First-principles data

1. near-interfacial V_N (O added) in Si3N4/Si(001), depth in a-Si3N4 = 2.1 Å, relative to interface 1: hybrid DFT (HSE06) (remark: one site in one model; includes a wider rearrangement of the stack; the defect moves or rebonds away from this site; not checked against measurements) energy required to remove the O atom to a free neutral atom at fixed defect charge -1 9.46 eV, O binding energy with respect to the isolated atom, Fermi energy at the conduction-band edge of Si (positive if binding is favourable) 9.23 eV
2. a Ga dangling bond (backed by three N) with added O near the interface of Si3N4 on the polar faces of GaN, 0.6 Å into the GaN from interface 1, the Ga face, (0001), of GaN against Si3N4: hybrid DFT (HSE06) (remark: one site in one model; the defect moves or rebonds away from this site; the site was built around H, so may be tight; a lower structure may be missing; the passivant also bonds to other atoms; not checked against measurements) energy required to remove the O atom to a free neutral atom at fixed defect charge -1 7.06 eV, Eb vs. free O atom (EF = Ec of GaN, > 0 if bound) 7.06 eV
3. nitrogen-vacancy–oxygen complex near the interface of HfO2-capped GaN(0001), HfO2/GaN interface 1, gallium-polar (0001) orientation of the GaN, 1.5 Å into the GaN: hybrid DFT (HSE06) (remark: one site in one model; its depth differs with its charge; not checked against measurements) energy required to remove the O atom to a free neutral atom at fixed defect charge -1 7.10 eV